Computed values

CaYSe<sub>2</sub> [Imma, no. 74]
functional: r2SCAN
volume per atom: 24.8 Å³ per atom

PdPtFe6 [P-6m2]
functional: EAM (force field)
volume per atom: 12.2 Å³ per atom